Computed values

| Crystal | Symmetry | Functional | Remark | Result |
|---|---|---|---|---|
| AuP3O8 | C2/m, no. 12 | PBEsol | - | mean long-wavelength refractive index 1.724; photon energy at which the absorption coefficient reaches 10 μm⁻¹ 5.788 eV |
| CuAu-ordered GaP0.5As0.5 | - | PBEsol | doubtful | mean long-wavelength refractive index 3.497 |
| GeCO4 | I-4, no. 82 | PBEsol | - | mean long-wavelength refractive index 1.764; double refraction (ne − no) 0.009 |